Simulation summary

When the (010) surface of Rb2Pd3S4 in Fddd, no. 70 (d_slab = 10.7 Å) is calculated with HSE03, the theoretical band gap is 0.00 eV.
We ran MACE-MPA-0 (machine-learned potential) on a neutral Y vacancy in CaY2Ag6 in P6/mmm (27-atom cell, from the pure elements) and found that its energy of formation is 2.40 eV.
When TiNb2TaCo4Si4 in Pmm2, no. 25 is calculated with hybrid DFT (HSE06), the atomic volume is 13.2 Å^3/atom.
We ran hybrid DFT (HSE06) on the (110) surface of SrPt2In2 in C2/m, no. 12 (d_slab = 12.1 Å) and found that its DOS within ~0.2 eV of E_F is 0.400 states/eV per atom.
We ran HSE12 on a Se_O center (next to 2 Ta) in Ca2Ta2O7 in Fd-3m, no. 227 (1/28 substitution) and found that its theoretical widest DOS gap near the Fermi level E_F is 3.429 eV and its theoretical energy gap between occupied and unoccupied states is 3.429 eV.
We ran optPBE-vdW on a neutral Mg vacancy in CaMg2Co9 in R-3m (36-atom cell, from the pure elements) (remark: doubtful: it includes the strain energy of another functional's geometry) and found that its energy of formation is 2.41 eV.
When ordered Ga0.25Al0.75As0.5Sb0.5 in Cm, no. 8 is calculated with hybrid DFT (HSE06), the B_0 is 64 GPa.
We ran DFT-PBEsol on the (11-20) surface of YNbN2 in P6_3/mmc, no. 194 (d_slab = 7.9 Å) and found that its surface energy γ is 2.65 J m-2.
When a slab cut parallel to the (110) plane of CoPt5 (thickness ≈ 8 Å, indexed as {100} in the underlying cubic cell) is calculated with DFT (LDA), the magnetization M is 0.45 μB per atom.
When the (100) surface of PtSiS in Pca21 (11.5 Å film) is calculated with DFT-PBEsol, the ⟨d_NN⟩ is 2.232 angstrom, the z_max − z_min of the slab's atomic positions is 10.13 angstrom and the shortest interatomic distance is 2.168 angstrom.
We ran r2SCAN+SOC on a P_As center (next to 4 Ti) in Ba2Ti2Fe2As4O in Fmmm, no. 69 (1/12 substitution) and found that its DOS within ~0.4 eV of E_F is 0.613 states/eV per atom.
We ran DFT-PBEsol on cubic CdO2 in Pa-3 and found that its E_f is -0.60 eV per atom.
We ran DFT (r2SCAN) on Zn3SSeTe in Imm2, no. 44 and found that its atomic volume is 23.4 Å^3/atom.
We ran SOGGA on Nb2NiAl3 in R-3m, no. 166 and found that its theoretical band gap is 0.00 eV.
When the (11-20) surface of VFe4AlSi2 in R-3m, no. 166 (d_slab = 7.8 Å) is calculated with DFT (r2SCAN) (remark: doubtful), the surface energy γ is 2.88 J m-2.
We ran DFT (r2SCAN) on a Si_As center in Zr3CAs in Cmcm, no. 63 (1/6 substitution) and found that its DOS within ~0.4 eV of E_F is 0.426 states/eV per atom.
When a Va_Ir⁰ center (4-fold site) in Ca2RhIr3Sn4 in P-4m2, no. 115 (30 atoms per supercell, pure elements as reference) is calculated with hybrid DFT (HSE06) (remark: doubtful: it includes the strain energy of another functional's geometry), the energy of formation is 0.92 eV.
When a Ru_Mg⁰ center in MgRuO4 in Pnc2, no. 30 (24 atoms per supercell, pure elements as reference) is calculated with DFT-PBEsol, the energy of formation is 2.03 eV.
We ran hybrid DFT (HSE06) on an As_Ge center in spinel Ni2GeO4 (1/4 substitution) and found that its theoretical widest DOS gap near the Fermi level E_F is 1.694 eV, its theoretical energy gap between occupied and unoccupied states is 0.477 eV, its net μ_spin per cell is 15 Bohr magnetons and its largest single-site spin moment (m_max) is 1.727 Bohr magnetons.
We ran N12 on the (010) surface of Mg5VRh6 in Cmmm, no. 65 (d_slab = 12.9 Å) and found that its DOS within ~0.2 eV of E_F is 0.466 states/eV per atom.
When Ta6W5Al in Immm, no. 71 is calculated with DFT (LDA), the DOS within ~0.4 eV of E_F is 0.666 states/eV per atom.
When a P_B center in Co2B in I4/mcm, no. 140 (25% P substitution) is calculated with DFT (r2SCAN), the DOS within ~0.4 eV of E_F is 0.757 states/eV per atom, the DOS spin polarization near E_F is -65.09 %, the net μ_spin per cell is 9.723 Bohr magnetons and the largest single-site spin moment (m_max) is 1.321 Bohr magnetons.
We ran GAM on Fr2Se in Fm-3m, no. 225 and found that its lowest zone-centre optic mode frequency (negative when imaginary) is 42.54 1/cm and its birefringence (n_e − n_o) is 0.000.
We ran r2SCAN+D3(BJ) on a neutral He interstitial in TlAu3O6 in C2/m (30-atom cell, from the pure elements) and found that its energy of formation is 0.49 eV.
When a neutral Ge vacancy in CsGeBrI2 in P1 (30-atom cell, from the pure elements) is calculated with DFT (LDA) (remark: doubtful: it includes the strain energy of another functional's geometry), the energy of formation is 1.30 eV.
When the (11-20) surface of BaAgP in P63/mmc (4.4 Å film) is calculated with r2SCAN+SOC, the EA is 2.18 eV.
We ran DFT (r2SCAN) on the (001) surface of Zr3CoSi2 in Pnma, no. 62 (d_slab = 10.3 Å) and found that its DOS within ~0.2 eV of E_F is 0.770 states/eV per atom.
We ran hybrid DFT (HSE06) on a Pd_Ni center (site 2 of 2) in Ni2CuAl4 in C2/m, no. 12 (12.5% Pd substitution) and found that its DOS within ~0.4 eV of E_F is 0.228 states/eV per atom.
We ran DFT (r2SCAN) on Y5Sc3As2P6 in R-3m, no. 166 and found that its E_f is -1.78 eV per atom.
We ran DFT-PBEsol on the (001) surface of TaNb2Ge6 in C222, no. 21 (d_slab = 20.2 Å) and found that its surface energy γ is 1.97 J m-2.
We ran BEEF-vdW on Ca2MgNi2O6 in Amm2 and found that its DOS within ~0.4 eV of E_F is 0.320 states/eV per atom, its DOS spin polarization near E_F is 26.30 % and its largest single-site spin moment (m_max) is 0.703 Bohr magnetons.
When Nb substituting for Mo in Na3MoCl6 in P-31c (1 in 4) is calculated with DFT (LDA) (remark: doubtful: it includes the strain energy of another functional's geometry), the ΔE_sub is -1.13 eV.